Simulation summary

Al2BAs3 (P3m1) (on the lattice of Al2BP3) was studied in DFT-HSE06, where its calculated direct band gap equals 1.565 eV.
trigonal TaMoCO (#156) was studied in AM05, where its N(E) within ~0.2 eV of E<sub>F</sub> equals 0.511 states/eV per atom and its average Fermi velocity equals 3.858 10⁵ m/s.
Within DFT-PBEsol, orthorhombic Li<sub>5</sub>Mg<sub>3</sub> (#65) is found to have an E<sub>form</sub> of 0.0 eV per atom.
Within DFT-PBEsol, tetragonal HfNbCN (#109) is found to have a K<sub>0</sub> of 288 GPa.
Ru5Rh (R32) was studied in DFT-PBEsol, where its mass density equals 12.62 g/cm^3, its average nearest-neighbor distance ⟨d<sub>NN</sub>⟩ equals 2.632 Å, its lattice parameter a equals 4.661 Å, its c-axis lattice parameter equals 12.76 Å and its average nearest-neighbor distance at the 12-coordinate Rh site equals 2.663 Å.
Within PET-MAD-S 1.6 (machine-learned potential), tetragonal ordered Ta<sub>0.5</sub>Nb<sub>0.5</sub>C (#123) is found to have a volume of 11 Å^3/atom.
tetragonal In<sub>3</sub>As<sub>2</sub>Sb (#119) was studied in DFT-PBEsol, where its arithmetic mean of the Voigt and Reuss shear moduli equals 23.70 GPa, its E<sub>VRH</sub> equals 61.53 GPa, its elastic tensor component C<sub>11</sub> equals 87.94 GPa, its elastic tensor component C<sub>12</sub> equals 24.90 GPa, its elastic tensor component C<sub>13</sub> equals 40.19 GPa and its elastic tensor component C<sub>33</sub> equals 70.94 GPa.
Within DFT-PBE, B1 rubidium fluoride is found to have an average electron effective mass of 0.48 m₀.